Simulation summary

| Formula | Space group | Case | observed | Method | Remark | Result |
|---|---|---|---|---|---|---|
| monoclinic Hg$_3$TeS$_2$ | C2 | - | - | PET-OMat-S (machine-learned potential) | - | lowest zone-center optical phonon frequency (negative if imaginary) 23.17 cm^-1 |
| trigonal InGa$_5$As$_6$ (indium gallium arsenide) | P31m | -1.5% uniaxial strain along [11-20] | - | PBEsol | - | lowest zone-center optical phonon frequency (negative if imaginary) 49.45 cm^-1 |
| orthorhombic CH$_3$Cl | Cmc2$_1$ | - | - | r2SCAN+D3(BJ) | - | lowest zone-center optical phonon frequency (negative if imaginary) 72.40 cm^-1 |
| BaSrPdAg | F-43m | - | - | PET-OMat-S (machine-learned potential) | - | lowest zone-center optical phonon frequency (negative if imaginary) 50.06 cm^-1 |
| tetragonal ZnIn$_2$SnN$_4$ (zinc indium tin nitride) | I$\bar{4}$2m | - | - | PBEsol | - | lowest zone-center optical phonon frequency (negative if imaginary) 125.5 cm^-1 |
| L12 Pt$_3$Fe | Pm$\bar{3}$m | -0.8% biaxial strain in the (001) plane | - | r2SCAN | not the ground state | lowest zone-center optical phonon frequency (negative if imaginary) 102.7 cm^-1 |
| antiperovskite SnCa$_3$O | Pm$\bar{3}$m | +0.75% biaxial strain in the (111) plane | - | optB88-vdW | - | lowest zone-center optical phonon frequency (negative if imaginary) 107.5 cm^-1 |
| tetragonal MgLu$_2$Zn intermetallic | P4/mmm | - | - | MACE-MPA-0 (machine-learned potential) | - | lowest zone-center optical phonon frequency (negative if imaginary) 58.62 cm^-1 |
| monoclinic ScIn$_2$GaN$_4$ (scandium indium gallium nitride) | C2/m | +3% biaxial strain in the (010) plane | - | r2SCAN | - | lowest zone-center optical phonon frequency (negative if imaginary) -103.6 cm^-1 |
| hexagonal Zr$_6$Ge$_2$Al | P$\bar{6}$2m | - | - | PET-OMAD-S (machine-learned potential) | - | lowest zone-center optical phonon frequency (negative if imaginary) 73.70 cm^-1 |
| monoclinic BiPS$_2$I$_2$ | Pm | - | - | PET-OMat-S+D3(BJ) (machine-learned potential) | - | lowest zone-center optical phonon frequency (negative if imaginary) -200.3 cm^-1 |
| YZr2Au | P4mm | - | - | MACE-MPA-0 (machine-learned potential) | - | lowest zone-center optical phonon frequency (negative if imaginary) 72.67 cm^-1 |
| tetragonal SnSi$_2$ (tin silicide) | I$\bar{4}$m2 | at 4 GPa | - | PBEsol | - | lowest zone-center optical phonon frequency (negative if imaginary) 54.36 cm^-1; average κ$_L$ at 300 K 33.43 W/m-K; basal-plane (⊥ c) lattice thermal conductivity at T = 300 K 37.64 W/m-K; mean phonon thermal conductivity κ$_{ph}$ at 300 K, excluding phonon-isotope scattering 36.54 W/m-K |
| monoclinic RuAsTe | P2$_1$/c | - | - | BEEF-vdW | - | lowest zone-center optical phonon frequency (negative if imaginary) 92.66 cm^-1 |
| rhombohedral CoNi$_3$ intermetallic | R$\bar{3}$m | - | - | r2SCAN | - | lowest zone-center optical phonon frequency (negative if imaginary) 106.1 cm^-1 |
| orthorhombic diantimony pentoxide | Fdd2 | +1% biaxial strain in the (001) plane | unstrained Sb2O5 (C2/c): refractive index = 2 (at 589 nm) | PBEsol | - | lowest zone-center optical phonon frequency (negative if imaginary) 90.89 cm^-1; mean high-frequency relative permittivity 4.648; isotropically averaged refractive index n(λ → ∞) 2.156 |
| rhombohedral zinc tin antimonide | R3m | - | - | PBEsol | - | lowest zone-center optical phonon frequency (negative if imaginary) 32.56 cm^-1 |
| rhombohedral PdAuCu$_2$ intermetallic | R3m | - | - | r2SCAN | - | lowest zone-center optical phonon frequency (negative if imaginary) 55.48 cm^-1 |
| cubic Nb$_2$MoIr intermetallic | Fm$\bar{3}$m | - | - | PBEsol | - | lowest zone-center optical phonon frequency (negative if imaginary) 142.1 cm^-1; λ$_{ep}$ 1.677; average distance an electron travels between collisions at 300 K 2.195 nm |
| monoclinic Mg$_2$BN$_2$Br | C2/c | - | - | MACE-MPA-0 (machine-learned potential) | - | lowest zone-center optical phonon frequency (negative if imaginary) 67.62 cm^-1 |
| trigonal ScAcSO$_6$ | P312 | - | - | PBEsol | - | lowest zone-center optical phonon frequency (negative if imaginary) 64.95 cm^-1; mean high-frequency relative permittivity 4.028; isotropically averaged refractive index n(λ → ∞) 2.007; Δn (n$_e$ − n$_o$) -0.096 |
| MgAu2Al | P4/mmm | - | - | PET-OMat-S (machine-learned potential) | - | lowest zone-center optical phonon frequency (negative if imaginary) 47.87 cm^-1 |
| Hf3TaP4 | P3m1 | - | - | PBEsol | - | lowest zone-center optical phonon frequency (negative if imaginary) 85.01 cm^-1 |
| Ta2WTi3 | Amm2 | - | - | PET-MAD-S 1.6 (machine-learned potential) | - | lowest zone-center optical phonon frequency (negative if imaginary) 67.55 cm^-1 |